DFT results

At the B3LYP-D4/C-PCM level, the third intermediate in the aqueous cleavage of the Si-O bond of Si(OSiH3)F2-OSiH3 (a cluster model of SiO2) by F⁻ (6 further explicit waters, etchant at 1 mol/L, associative path; at this point: adduct) shows a Si-O distance (bond to the leaving group) of 1.750 Å.

At the r²SCAN+rVV10 level, the band of the rock of CH3 bonded to N (the 3rd highest in wavenumber of 3 such; 2 modes per cell) at the reacting site before the step O-Hf(C5H5)(NMe2)(OH)* + H2O → O-Hf(C5H5)(OH)2* + HNMe2 (earlier: HfCp(NMe2)3 binds at O-H and loses NMe2 as HNMe2, then H2O replaces the grafted group's NMe2 with OH, releasing HNMe2) on hydroxylated α-cristobalite SiO<sub>2</sub>(101) (single silanols, 4.9 OH/nm²) (1.6 nm² per periodic cell) shows a share of the named motion in the band of 78 %.

At the HSE06 on r²SCAN geometries level, an O atom (bonded to 1 Ga and 3 Zn; 3.22 Å from the defect) at an O vacancy with one H 2.1 Å away (charge +1; as H on metal; the missing O was bonded to 3 Ga; the metals nearest to the vacant site are Ga at 1.9 Å, Ga at 2.2 Å, Ga at 2.4 Å, Zn at 2.6 Å and Zn at 2.7 Å) in non-crystalline Ga-Zn oxide of metal composition Ga:Zn = 1:2 (remark: such values missed their lab check; a learned potential made the glass) shows a quadrupole coupling C_Q of ¹⁷O of 3.65 MHz.

According to TASK, C on Si's site near the interface of SiO2 on the polar faces of 4H-SiC (1.4 Å into the 4H-SiC from interface 2, the C face, (000-1), of 4H-SiC against SiO2) (remark: one site in one model; includes a wider rearrangement of the stack; the same calculation in HSE06 missed its lab check) has a transition level above valence band of 4H-SiC (+2/0) of 0.27 eV.

At the PBEsol ΔSCF on r²SCAN+rVV10 geometries level, an F atom (bonded to Al of the surface) of reacted SF4 (split into F2OS (with O from the slab, with no bond to the surface), HF (with H from the slab, with no bond to the surface) and F (on Al)) on a-Al<sub>2</sub>O<sub>3</sub> (7.2 OH/nm²) (surface concentration Γ = 0.90 nm⁻²) (remark: not checked against measurements; one small patch, and a learned potential made the glass; the surface is metastable, as it has a lower form; other products may be lower) shows a core-level F 1s binding-energy shift (relative to F bonded to S in gaseous SF4, a mean over 4 such atoms) of -3.93 eV.

At the r²SCAN on HSE06 geometries level, the Al<sub>In</sub>–Zn<sub>In</sub> pair in bixbyite In<sub>2</sub>O<sub>3</sub> in Ia-3, no. 206 (charge 0, spin 1/2, on the In site with 6 O at a mean 2.18 Å and the In site with 6 O at a mean 2.19 Å, about C1 symmetry, nucleus: Al with 6 O at 1.91 to 2.02 Å, part of the defect, 1.99 Å from the atom with the most spin) (remark: a lower, rearranged state exists) shows a quadrupole coupling eQVzz/h of ²⁷Al of 4.25 MHz and a net spin on the atom (in its Voronoi cell) of -0.009 electrons.

According to HSE06 at r²SCAN's lattice, the C<sub>As</sub>–H<sub>i</sub> pair in CuAu-I ordered InGaAs<sub>2</sub> in P-4m2, no. 115 (In and Ga in alternate (001) planes (the real alloy is mostly random), charge 0, Cs symmetry, local vibrational mode: the 3rd highest of 6, a bend or wag of H across its bond to C) (remark: the structure may be metastable in r2SCAN) has a harmonic wavenumber (64-site cell, one k-point) of 777 cm-1.

At the HSE06 ΔSCF level, a Si atom (bonded to 4 N at 1.66 to 1.74 Å; 3.1 Å from the defect's centre; 6.8 Å into the amorphous Si3N4 from the other interface) at an N vacancy (charge -3; 4.6 Å into the amorphous Si3N4 from the interface) in a stack of Si<sub>3</sub>N<sub>4</sub> capped with SiO<sub>2</sub> (remark: atoms' shifts narrowly missed their lab check; one small model of the interface; atoms move off their sites; the frozen core made Si's shifts 12% too large in test molecules) shows a core-level Si 2p binding-energy shift (relative to the mean line inside the amorphous Si3N4 without the defect) of -2.50 eV.